Simulation summary

At the r2SCAN level, O18Ru5Sr6 (space group P3) shows a largest atomic magnetic moment of 1.34 Bohr magnetons, a J_s of 0.06 T and a min(E_non-FM) − E_FM of -96 meV per magnetic atom.

According to r2SCANh, Ag8Ga6GeMnO8S8 (space group P1) (remark: the magnetic order is undecided) has a largest atomic magnetic moment of 4.06 Bohr magnetons, a J_s of 0.10 T and a min(E_non-FM) − E_FM of 0.0 meV per magnetic atom.

At the r2SCAN+U level, Mo3O12V2 (space group Pca2_1) shows a largest atomic magnetic moment of 0.98 Bohr magnetons, a J_s of 0.00 T and a min(E_non-FM) − E_FM of -6 meV per magnetic atom.

At the r2SCAN+U level, HgMn4O24Te4Y2 (space group P2_1/m) shows a largest atomic magnetic moment of 2.55 Bohr magnetons, a J_s of 0.00 T and a min(E_non-FM) − E_FM of -2 meV per magnetic atom.

According to r2SCAN+U, Al2VO4 (space group Imma) has a largest atomic magnetic moment of 2.11 Bohr magnetons, a J_s of 0.00 T and a min(E_non-FM) − E_FM of -271 meV per magnetic atom.

At the r2SCAN level, As5Fe4Se3 (space group P1) shows a largest atomic magnetic moment of 1.14 Bohr magnetons, a J_s of 0.01 T, an unsigned degree of spin polarisation at E_F of 16 % and a min(E_non-FM) − E_FM of -13 meV per magnetic atom.

At the r2SCAN level, Co8Ga4GeSc18Si (space group P4/mmm) (remark: the magnetic order is undecided) shows a largest atomic magnetic moment of 1.42 Bohr magnetons, a J_s of 0.19 T, an unsigned degree of spin polarisation at E_F of 52 % and a min(E_non-FM) − E_FM of -1 meV per magnetic atom.

At the r2SCAN level, CrN33O15Zr31 (space group P1) (remark: the magnetic order is undecided) shows a largest atomic magnetic moment of 0.91 Bohr magnetons, a J_s of 0.01 T and a min(E_non-FM) − E_FM of 0.0 meV per magnetic atom.

According to r2SCAN, Fe2GaPa (space group Fm-3m) has a largest atomic magnetic moment of 2.55 Bohr magnetons, a J_s of 0.73 T, an unsigned degree of spin polarisation at E_F of 25 % and a min(E_non-FM) − E_FM of 41.7 meV per magnetic atom.

At the r2SCAN+rVV10 level, Pt3Rh4Se11S2 (space group P3) (remark: the magnetic order is undecided) shows a largest atomic magnetic moment of 0.30 Bohr magnetons, a J_s of 0.00 T, an unsigned degree of spin polarisation at E_F of 0.00 % and a min(E_non-FM) − E_FM of -3 meV per magnetic atom.

According to r2SCAN+U, Ge3Mg3O12V2 (space group I2_12_12_1) has a largest atomic magnetic moment of 1.50 Bohr magnetons, a J_s of 0.00 T and a min(E_non-FM) − E_FM of -35 meV per magnetic atom.

At the r2SCAN+rVV10 level, CoFe3Si4Ta4 (space group Pm) shows a largest atomic magnetic moment of 2.13 Bohr magnetons, a J_s of 0.15 T and an unsigned degree of spin polarisation at E_F of 11 %.

At the r2SCAN+U level, zinc-blende cobalt monoxide shows a largest atomic magnetic moment of 2.44 Bohr magnetons, a J_s of 0.00 T and a min(E_non-FM) − E_FM of -90 meV per magnetic atom. Measurements on CoO (NaCl type) find an ordered moment of 3.8 μB (for Co, low temperature, type 2 structure, moment 11.5 deg from [001], neutron diffraction).

According to r2SCAN, InLa3N2 (space group P6_3/mmc) (remark: the magnetic order is undecided) has a largest atomic magnetic moment of 0.15 Bohr magnetons, a J_s of 0.05 T and an unsigned degree of spin polarisation at E_F of 29 %.

At the r2SCAN level, NiO6TaW (space group P4_2nm) shows a largest atomic magnetic moment of 1.55 Bohr magnetons, a J_s of 0.00 T and a min(E_non-FM) − E_FM of -1 meV per magnetic atom.

According to r2SCAN, Co3PdPt2 (space group P4/mmm) has a largest atomic magnetic moment of 2.20 Bohr magnetons, a J_s of 1.07 T, an unsigned degree of spin polarisation at E_F of 60 % and a min(E_non-FM) − E_FM of 36 meV per magnetic atom.